compound, space group, system, functional, average nearest-neighbor distance [Å], slab thickness d between the centres of the outermost atoms [Å], smallest interatomic separation [Å]
NiPt, "R3̄m, #166", "(112̄0) surface plane, film thickness 9.4 Å", DFT-PBEsol, 2.528, 7.898, 2.455